crystal, system, method, remark, result
gaseous Pd(CO)2, name: dicarbonylpalladium, PBE0-D3(BJ)//ωB97X-D3(BJ), not checked against measurements, ionization energy without geometry relaxation 8.55 eV; ionization energy (adiabatic) 8.42 eV; vertical first electron affinity 0.47 eV; adiabatic electron affinity (EA_a) 0.65 eV; anion VDE 0.78 eV
gaseous TaCl3I, name: trichloroiodotantalum, B2GP-PLYP-D3(BJ)//ωB97X-D3(BJ), not checked against measurements, ionization energy without geometry relaxation 7.09 eV; ionization energy (adiabatic) 6.83 eV; adiabatic electron affinity (EA_a) 1.90 eV
gaseous TiOI2, name: diiodooxotitanium, PBE0-D3(BJ)//ωB97X-D3(BJ), not checked against measurements, ionization energy without geometry relaxation 9.58 eV; adiabatic IP (cation undergoes rearrangement) 9.23 eV; adiabatic electron affinity (EA_a) 2.84 eV
gaseous ZrCl2(OH)2, name: dichlorodihydroxozirconium, PBE0-D3(BJ)//ωB97X-D3(BJ), not checked against measurements, ionization energy without geometry relaxation 10.92 eV; ionization energy (adiabatic) 10.35 eV; adiabatic electron affinity (EA_a) 0.49 eV; anion VDE 1.67 eV
gaseous CBrI, name: bromoiodomethylene, r2SCAN-D4//ωB97X-D3(BJ), this method's mean absolute error is over its lab check's limit, ionization energy without geometry relaxation 8.88 eV
gaseous TiCpMe, name: (cyclopentadienyl)(methyl)titanium, B2GP-PLYP-D3(BJ)//ωB97X-D3(BJ), not checked against measurements, ionization energy without geometry relaxation 6.29 eV; ionization energy (adiabatic) 6.20 eV
gaseous RuO3F2, name: difluorotrioxoruthenium, CCSD(T)//ωB97X-D3(BJ), not checked against measurements, ionization energy without geometry relaxation 13.33 eV; adiabatic electron affinity (EA_a) 4.76 eV; anion VDE 5.00 eV
gaseous HfClBr3, name: tribromochlorohafnium, B2GP-PLYP-D3(BJ)//ωB97X-D3(BJ), not checked against measurements, ionization energy without geometry relaxation 10.75 eV; ionization energy (adiabatic) 10.49 eV; vertical first electron affinity 0.65 eV; adiabatic electron affinity (EA_a) 1.17 eV; anion VDE 2.12 eV
gaseous SbPhCl2, name: dichloro(phenyl)antimony, ωB97M-V//ωB97X-D3(BJ), not checked against measurements, ionization energy without geometry relaxation 9.44 eV; ionization energy (adiabatic) 9.01 eV; vertical first electron affinity 0.33 eV; adiabatic electron affinity (EA_a) 1.72 eV; anion VDE 3.38 eV
gaseous RhF4, name: rhodium tetrafluoride, r2SCAN-D4//ωB97X-D3(BJ), not checked against measurements, ionization energy without geometry relaxation 12.28 eV; vertical first electron affinity 4.00 eV; adiabatic electron affinity (EA_a) 4.37 eV; anion VDE 4.56 eV
gaseous Pt(OH), name: hydroxoplatinum, ωB97M-V//ωB97X-D3(BJ), not checked against measurements, ionization energy without geometry relaxation 9.14 eV; ionization energy (adiabatic) 9.07 eV; vertical first electron affinity 1.67 eV; adiabatic electron affinity (EA_a) 1.70 eV; anion VDE 1.74 eV
gaseous AlMe2(NH2), name: amidodimethylaluminium, PBE0-D3(BJ)//ωB97X-D3(BJ), -, ionization energy without geometry relaxation 9.34 eV
gaseous S2F10, name: disulfur decafluoride, B2GP-PLYP-D3(BJ)//ωB97X-D3(BJ), -, ionization energy without geometry relaxation 13.32 eV; ionization energy (adiabatic) 11.27 eV; adiabatic electron affinity (EA_a) 3.26 eV
gaseous SnH3(OMe), name: trihydrido(methoxo)tin, PBE0-D3(BJ)//ωB97X-D3(BJ), not checked against measurements, ionization energy without geometry relaxation 9.64 eV; ionization energy (adiabatic) 9.01 eV
gaseous OsH, name: osmium monohydride, r2SCAN-D4//ωB97X-D3(BJ), not checked against measurements, ionization energy without geometry relaxation 8.16 eV; ionization energy (adiabatic) 8.16 eV; vertical first electron affinity 1.00 eV
gaseous AsOI2, name: diiodooxoarsenic, r2SCAN-D4//ωB97X-D3(BJ), not checked against measurements, ionization energy without geometry relaxation 9.19 eV; adiabatic IP (cation undergoes rearrangement) 8.44 eV; adiabatic electron affinity (EA_a) 3.98 eV
gaseous Si(nPr)Cl3, name: trichloro(propyl)silane, CCSD(T)//ωB97X-D3(BJ), not checked against measurements, ionization energy without geometry relaxation 11.10 eV; ionization energy (adiabatic) 10.17 eV; anion VDE 2.45 eV
gaseous MnMe(CO), name: carbonyl(methyl)manganese, PBE0-D3(BJ)//ωB97X-D3(BJ), not checked against measurements; a structure keeps a stray imaginary mode, ionization energy without geometry relaxation 7.16 eV; ionization energy (adiabatic) 6.60 eV; vertical first electron affinity 0.57 eV; adiabatic electron affinity (EA_a) 0.60 eV
gaseous ZrCp(OH), name: (cyclopentadienyl)(hydroxo)zirconium, B2GP-PLYP-D3(BJ)//ωB97X-D3(BJ), not checked against measurements, ionization energy without geometry relaxation 5.81 eV; ionization energy (adiabatic) 5.79 eV; vertical first electron affinity 0.14 eV
gaseous Si(nBu)F3, name: butyltrifluorosilane, B2GP-PLYP-D3(BJ)//ωB97X-D3(BJ), not checked against measurements, ionization energy without geometry relaxation 11.33 eV; ionization energy (adiabatic) 10.25 eV
gaseous TiCl3I, name: trichloroiodotitanium, PBE0-D3(BJ)//ωB97X-D3(BJ), -, ionization energy without geometry relaxation 10.01 eV
gaseous IrBr(CO), name: bromo(carbonyl)iridium, r2SCAN-D4//ωB97X-D3(BJ), not checked against measurements, ionization energy without geometry relaxation 9.31 eV; ionization energy (adiabatic) 8.91 eV; vertical first electron affinity 3.11 eV; adiabatic electron affinity (EA_a) 3.30 eV; anion VDE 3.36 eV
gaseous SnHMe2, name: hydridodimethyltin, CCSD(T)//ωB97X-D3(BJ), not checked against measurements, ionization energy without geometry relaxation 7.53 eV; ionization energy (adiabatic) 6.71 eV; vertical first electron affinity 1.01 eV; adiabatic electron affinity (EA_a) 1.66 eV; anion VDE 2.07 eV
gaseous Ti(NH2)(NMe2)2, name: amidobis(dimethylamido)titanium, B2GP-PLYP-D3(BJ)//ωB97X-D3(BJ), not checked against measurements, ionization energy without geometry relaxation 5.64 eV; ionization energy (adiabatic) 5.57 eV